Computed values

aluminum(110) slab, 5.7 Å thin film | DFT (PBEsol) | mean nearest-neighbor separation 2.778 Å | film thickness t from the outermost nuclear positions 4.103 Å | min. internuclear distance 2.778 Å
CrB-type nickel monoboride(001) slab, 5.9 Å thin film | DFT (PBEsol) | mean nearest-neighbor separation 1.920 Å | film thickness t from the outermost nuclear positions 4.355 Å | min. internuclear distance 1.787 Å
Sn2CuAu(11-20) slab (space group P-3m1, trigonal), 6.5 Å thin film | DFT (PBE) | mean nearest-neighbor separation 2.687 Å | film thickness t from the outermost nuclear positions 4.314 Å | min. internuclear distance 2.638 Å
Hg2Cd3SeTe4(100) slab (space group I-4m2, tetragonal), 7.0 Å thin film | DFT (PBE) | mean nearest-neighbor separation 2.776 Å | film thickness t from the outermost nuclear positions 5.111 Å | min. internuclear distance 2.650 Å
LuRbSe2(11-20) slab (space group R-3m, rhombohedral), 4.2 Å thin film | DFT (PBE) | mean nearest-neighbor separation 2.897 Å | film thickness t from the outermost nuclear positions 2.657 Å | min. internuclear distance 2.683 Å
NiIrGeSi(010) slab (space group Pmc21, orthorhombic), 11.8 Å thin film | DFT (PBEsol) | mean nearest-neighbor separation 2.335 Å | film thickness t from the outermost nuclear positions 10.68 Å | min. internuclear distance 2.281 Å
In3P2As(100) slab (space group I-4m2, tetragonal), 6.4 Å thin film | DFT (PBE) | mean nearest-neighbor separation 2.583 Å | film thickness t from the outermost nuclear positions 4.880 Å | min. internuclear distance 2.549 Å
Zn2CdSe3(10-10) slab (space group P63mc, hexagonal), 3.5 Å thin film | DFT (PBEsol) | mean nearest-neighbor separation 2.403 Å | film thickness t from the outermost nuclear positions 2.034 Å | min. internuclear distance 2.364 Å
CuW(100) slab (space group P4/nmm, tetragonal), 9.5 Å thin film | DFT (PBEsol) | mean nearest-neighbor separation 2.478 Å | film thickness t from the outermost nuclear positions 7.721 Å | min. internuclear distance 2.444 Å
PbSi5(110) slab (space group C2/m, monoclinic), 3.9 Å thin film | DFT (PBEsol) | mean nearest-neighbor separation 2.428 Å | film thickness t from the outermost nuclear positions 3.538 Å | min. internuclear distance 2.280 Å
RuHf, (110)-oriented film, approx. thickness 11 Å, Ga instead of the outermost Hf | DFT (PBEsol) | mean nearest-neighbor separation 2.643 Å | vertical height h between the lowest and highest atoms 8.679 Å | distance from a substituent to the closest unsubstituted atom of the slab 2.653 Å
SnSiO4 (space group P-421m), (100) surface, 8.9 Å film | DFT (PBEsol) | mean nearest-neighbor separation 1.769 Å | film thickness t from the outermost nuclear positions 8.746 Å | min. internuclear distance 1.643 Å
V2NbSi6(001) slab (space group C222, orthorhombic), 6.4 Å thin film | DFT (PBEsol) | mean nearest-neighbor separation 2.502 Å | film thickness t from the outermost nuclear positions 4.449 Å | min. internuclear distance 2.425 Å
indium oxide(0001) slab (space group P3121, trigonal), 4.9 Å thin film | DFT (PBEsol) | mean nearest-neighbor separation 2.030 Å | film thickness t from the outermost nuclear positions 4.458 Å | min. internuclear distance 1.972 Å
MoWGeSi3(010) slab (space group Amm2, orthorhombic), 6.8 Å thin film | DFT (r2SCAN) | mean nearest-neighbor separation 2.538 Å | film thickness t from the outermost nuclear positions 4.991 Å | min. internuclear distance 2.480 Å
rhombohedral Bi (space group R-3m), (0001) surface, 11.5 Å film | DFT (LDA) | mean nearest-neighbor separation 3.049 Å | film thickness t from the outermost nuclear positions 9.358 Å | min. internuclear distance 3.048 Å
AlGaNAs(11-20) slab (space group P3m1, trigonal), 5.3 Å thin film | DFT (PBEsol) | mean nearest-neighbor separation 2.015 Å | film thickness t from the outermost nuclear positions 4.533 Å | min. internuclear distance 1.828 Å
Pb3SSeTe(010) slab (space group Imm2, orthorhombic), 12.6 Å thin film | DFT (PBE) | mean nearest-neighbor separation 2.877 Å | film thickness t from the outermost nuclear positions 10.20 Å | min. internuclear distance 2.720 Å
HZO(001) slab (space group P21, monoclinic), 10.6 Å thin film | DFT (PBE) | mean nearest-neighbor separation 2.046 Å | film thickness t from the outermost nuclear positions 9.799 Å | min. internuclear distance 1.928 Å
Pb3Si2C3 (space group P3m1), sheet, 1 layer | rev-vdW-DF2 | mean nearest-neighbor separation 2.048 Å | vertical height h between the lowest and highest atoms 12.13 Å | lattice parameter along the a axis 3.260 Å
Hf2CN (space group P4/mmm), (110) surface, 6.8 Å film | DFT (PBEsol) | mean nearest-neighbor separation 2.227 Å | film thickness t from the outermost nuclear positions 4.691 Å | min. internuclear distance 2.159 Å
gallium phosphide(110) slab, 9.6 Å thin film | DFT (r2SCAN) | mean nearest-neighbor separation 2.337 Å | film thickness t from the outermost nuclear positions 8.097 Å | min. internuclear distance 2.314 Å
aragonite-type lead carbonate(001) slab, 12.8 Å thin film | DFT (PBE) | mean nearest-neighbor separation 1.550 Å | film thickness t from the outermost nuclear positions 11.61 Å | min. internuclear distance 1.271 Å
Ti2Pt2GeSi (space group R3m), (11-20) surface, 4.2 Å film | DFT (r2SCAN) | mean nearest-neighbor separation 2.441 Å | film thickness t from the outermost nuclear positions 2.322 Å | min. internuclear distance 2.391 Å
NiCo2Si6(11-20) slab (space group P-3m1, trigonal), 3.8 Å thin film | DFT (PBE) | mean nearest-neighbor separation 2.293 Å | film thickness t from the outermost nuclear positions 2.122 Å | min. internuclear distance 2.273 Å
AlGa2As2Sb(010) slab (space group Cm, monoclinic), 4.2 Å thin film | DFT (PBE) | mean nearest-neighbor separation 2.474 Å | film thickness t from the outermost nuclear positions 3.002 Å | min. internuclear distance 2.425 Å
rock-salt LaSe (space group Fm-3m), (001) surface, 9.2 Å film | DFT (PBE) | mean nearest-neighbor separation 2.965 Å | film thickness t from the outermost nuclear positions 6.423 Å | min. internuclear distance 2.864 Å
In3As2Sb (space group P3m1), (11-20) surface, 4.4 Å film | DFT (PBEsol) | mean nearest-neighbor separation 2.628 Å | film thickness t from the outermost nuclear positions 3.155 Å | min. internuclear distance 2.591 Å
NiPtCo(11-20) slab (space group P3m1, trigonal), 6.5 Å thin film | DFT (PBEsol) | mean nearest-neighbor separation 2.398 Å | film thickness t from the outermost nuclear positions 5.303 Å | min. internuclear distance 2.316 Å
ε-titanium monoxide(10-11) slab, 7.1 Å thin film | DFT (PBEsol) | mean nearest-neighbor separation 1.956 Å | film thickness t from the outermost nuclear positions 6.402 Å | min. internuclear distance 1.895 Å
B2 CoFe (space group Pm-3m), (110) surface, 7.9 Å film | DFT (PBEsol) | mean nearest-neighbor separation 2.390 Å | film thickness t from the outermost nuclear positions 6.014 Å | min. internuclear distance 2.343 Å
Sb2Se2Te (space group R3m, rhombohedral), nanosheet, 1L nanosheet | r2SCAN+D3(BJ) | mean nearest-neighbor separation 2.902 Å | vertical height h between the lowest and highest atoms 6.954 Å | lattice parameter along the a axis 4.096 Å